Computed values

Ni_i in monoclinic HfO2 in #14 (net spin moment: 0 μB for charge +2, 1 μB for charge +1) was studied in HISS, where its generalized coordinate change ΔQ, charge states +2/+1 equals 2.15 amu^½ Å and its peak atomic displacement for the +2/+1 charge-state pair equals 0.14 Å.
Within r²SCAN, an O atom (bonded to 2 Ga and 1 Zn; 3.82 Å from the defect) at interstitial H (charge +1; as a hydroxyl; nearest metals Ga at 2.4 Å, Zn at 2.5 Å, In at 2.9 Å, Zn at 3.0 Å and Ga at 3.3 Å) in amorphous InGaZnO4 (cooled at 3 K/ps) (remark: not checked against measurements; a learned potential made the glass; without the cell's charged background, about 0.2 eV higher per unit of positive charge; with the core hole its sign may differ) is found to have an O 1s XPS binding energy shift (initial-state approximation) referenced to the mean of all O sites in the defect-free film of 0.65 eV and an initial-state chemical shift of the O 1s XPS binding energy from the same atom's defect-free value of 0.17 eV.
A B_Si-F_O pair in zircon-type HfSiO4 (charge -1, spin 1/2, about Cs symmetry, nucleus: Si with 4 O at 1.65 to 1.70 Å, 2.55 Å from the atom with the most spin) was studied in DD-PBE0 on HSE06 geometries (remark: this charge is never the stable one; the isotropic part lacks core polarization), where its isotropic HFCC of ²⁹Si equals -124 MHz and its anisotropic HF interaction constant b for ²⁹Si (defined by A∥ = a + 2b) equals -16.3 MHz.
Within r²SCAN, a Zn atom (bonded to 4 O; 3.75 Å from the defect) at an O vacancy with one H 4.2 Å away (charge -1; as H on metal; the missing O was bonded to 1 Ga and 3 Zn; the metals nearest to the vacant site are Zn at 1.4 Å, Zn at 1.4 Å, Zn at 1.6 Å, Zn at 3.4 Å and Zn at 3.4 Å) in amorphous multicomponent oxide with In, Ga and Zn cations in a mole ratio of 1:3:6 (remark: such values missed their lab check; a learned potential made the glass; metals trap two of the electrons, and in HSE06 such forms are almost never as stable as charge +1) is found to have a ⁶⁷Zn quadrupolar coupling constant C_Q of 21.4 MHz and an electric-field-gradient (EFG) asymmetry η of 0.09.